crystal  space group  experiment  functional  result
PdRaO₃  P6₃mc, #186  -  GGA-PBEsol  V/N 15.5 Å³ per atom
tantalum diboride (TaB₂)  P6₃/mmc, #194  TaB2 (hexagonal, P6/mmm): formation enthalpy -209.2 kJ/mol (298 K)  r²SCAN  formation energy -0.71 eV atom⁻¹